Simulation summary

Compound, Symmetry, Case, Functional, Remark, Result, observed
La3ZnN (lanthanum zinc nitride), "R-3c, rhombohedral", "substitutional fluorine impurity at the nitrogen site, 1 of 6 replaced", DFT-HSE06, doubtful: it includes the strain energy of another functional's geometry, substitutional energy -2.15 eV, -
In2Ba3AsP3, "Cm, monoclinic", -, DFT-r2SCAN, -, formation enthalpy -0.98 eV per atom, -
BaSrCoWO6, F-43m, "neutral Ba vacancy, 40-atom cell", DFT-r2SCAN, not the ground state, net spin magnetization integrated over the cell 14 μ_B; maximum atom-resolved spin moment 2.899 μ_B, -
W3B2 (tungsten boride), "P4/mbm, tetragonal", "substitutional phosphorus impurity at the boron site, 1 of 12 replaced", DFT-HSE06, -, substitutional energy 1.67 eV, -
Hf2Zr2VN5 (hafnium zirconium vanadium nitride), "C2/m, monoclinic", "(100) facet, 13.7 Å thick film", DFT-PBEsol, -, E_surf 2.96 J/m², -
Zr2Hf3SSe9, "Cm, monoclinic", -, r2SCAN+rVV10, doubtful: it includes the strain energy of another functional's geometry, formation enthalpy -1.58 eV per atom, -
Ga2Se2Te, "I41md, tetragonal", "substitutional indium impurity at the gallium site, 1 of 12 replaced", DSH, -, calculated max. energy gap near EF 3.029 eV; calculated energy gap between occupied and unoccupied states 3.029 eV, -
ZrSn3Te8, P2/m, -, rev-vdW-DF2, -, electronic density of states near the Fermi level (within about 0.4 eV) 0.576 states/eV per atom, -
Pd3In, P63/mmc, "(0001) surface, 9.1 Å film", DFT-PBEsol, doubtful, electronic density of states near the Fermi level (within about 0.2 eV) 1.064 states/eV per atom, -
Sr2In3 intermetallic, "Fdd2, orthorhombic", -, DFT-PBEsol, -, atomic volume 30.8 Å^3/atom, -
BaGd2PdO5 (barium gadolinium palladium oxide), "P4/mbm, tetragonal", "(101) facet, 8.7 Å thick film", DFT-HSE06, -, calculated band gap 2.32 eV, -
monoclinic diarsenic triselenide, "P21/c, monoclinic", "substitutional tellurium impurity at the selenium site (site 1 of 3), 1 of 24 replaced", HSE06+D3(BJ), -, calculated max. energy gap near EF 1.526 eV; calculated energy gap between occupied and unoccupied states 1.526 eV, undoped As2Se3 (P21/c): band gap = 2.1 eV (crystalline)
A15 PdV3, "Pm-3n, cubic", "substitutional silicon impurity at the palladium site, x_Si = 12.5%", DFT-HSE06, -, electronic density of states near the Fermi level (within about 0.4 eV) 0.650 states/eV per atom, -
W2Ir9Ni, P4/mmm, "neutral Ir-on-Ni antisite, 48-atom cell", DFT-r2SCAN, -, average outward movement of the atoms coordinating the defect site 0.008 Å; displacement d_max of the most displaced host atom 0.028 Å, -
Sr3Zn3CdIn2Ga6, C2, -, DFT-r2SCAN, doubtful, "E_mix (ref. SrZnInGa2 and SrZnCdGa2, both Imm2) 0.124 meV per atom", -
LaNi2Si2 (lanthanum nickel silicide), "P4/nmm, tetragonal", "(100) facet, 6.1 Å thick film", r2SCAN+rVV10, -, work function Φ 3.74 eV, -
BaSrMgAs2 (barium strontium magnesium arsenide), "Cmc21, orthorhombic", "(100) facet, 6.8 Å thick film", DFT-r2SCAN, -, calculated band gap 0.54 eV, -
LaSc2NO2, P-3m1, -, SevenNet-l3i5 (machine-learned potential), -, formation enthalpy -2.55 eV per atom, -
ScAgHfSe4 (scandium silver hafnium selenide), "Imma, orthorhombic", -, BLYP, -, atomic volume 26.7 Å^3/atom, -
MgCa2Te2S, "Immm, orthorhombic", -, DFT-r2SCAN, -, atomic volume 27.7 Å^3/atom, -
W2NbS3Te3, "Cm, monoclinic", "2D sheet, layer number N = 1", rVV10, -, cleaving energy 0.43 J/m², -
GeSi5, "R3, rhombohedral", "neutral germanium monovacancy (site 1 of 2), 48-atom simulation cell, Si-rich chemical potentials", DFT-HSE06, doubtful: it includes the strain energy of another functional's geometry, E_f 4.31 eV, -
IrRh2Ni2Al5, P4/mmm, "(110) surface, 4.2 Å film", DFT-r2SCAN, -, average nearest-neighbour interatomic distance 2.485 Å; geometric slab thickness excluding atomic radii 2.265 Å; closest atom–atom distance 2.437 Å, -
Ag2Cu7 intermetallic, "P-31m, trigonal", "(11-20) facet, 6.8 Å thick film", r2SCAN+D3(BJ)-ATM, doubtful, electronic density of states near the Fermi level (within about 0.2 eV) 0.348 states/eV per atom, -
La6SbBiAs4, C2, -, vdW-DF2, doubtful: it includes the strain energy of another functional's geometry, "E_mix (ref. La6SbBi5 and La6SbAs5, both C2/m) 18.30 meV per atom", -
Ir3Co intermetallic, "Pmmm, orthorhombic", "neutral iridium monovacancy (next to 4 Co and 8 Ir), simulation box of 32 atoms", DFT-r2SCAN, -, electronic density of states near the Fermi level (within about 0.4 eV) 1.016 states/eV per atom; spin polarization near the Fermi level -11.72 %; net spin magnetization integrated over the cell 16.28 μ_B; maximum atom-resolved spin moment 2.006 μ_B, -
TiNbMo intermetallic, "P3m1, trigonal", "(11-20) facet, 8.9 Å thick film", DFT-PBEsol, -, work function Φ 4.54 eV, -
SrIrCuZn intermetallic, "R3m, rhombohedral", "(11-20) facet, 6.4 Å thick film", optB88-vdW, -, electronic density of states near the Fermi level (within about 0.2 eV) 0.532 states/eV per atom, -
Nb2Mo6CN7, P3m1, "P substituting for N (site 6 of 7), 3.57% P", DFT-r2SCAN, "doubtful: the cells may differ in a second way, such as a distortion that only some of them made, so their differences needn't come from the stated change", unit-cell edge length a 2.902 Å; lattice constant c 22.88 Å; atomic volume change ΔΩ/Ω0 1.751 %, -
Si6C, "R3m, rhombohedral", "neutral silicon antisite on the carbon site (site 1 of 2), simulation box of 42 atoms", HISS, -, electronic density of states near the Fermi level (within about 0.4 eV) 0.008 states/eV per atom, -
LaRhAl4Si2 (lanthanum rhodium aluminum silicide), "P4/mmm, tetragonal", -, optB88-vdW, -, electronic density of states near the Fermi level (within about 0.4 eV) 0.297 states/eV per atom, -
Ni3Fe4Cu intermetallic, "Cmmm, orthorhombic", -, PET-OMat-S (machine-learned potential), -, compression modulus 171 GPa, -